DFT results

Crystal  System  Theory  Surface energy [J/m2]
rutile VO2  (1 0 0) face, d_slab = 11.3 Å  DFT-PBEsol  0.70